DFT results

TiTaMo4 [P2/m, no. 10], biaxially strained by -1.5% in the (001) plane; DFT (LDA); density of states within about 0.2 eV of the Fermi level 0.735 states/eV per atom; energy relative to the unstrained cell 7.560 meV/atom; mean in-plane stress, positive in tension -5.323 GPa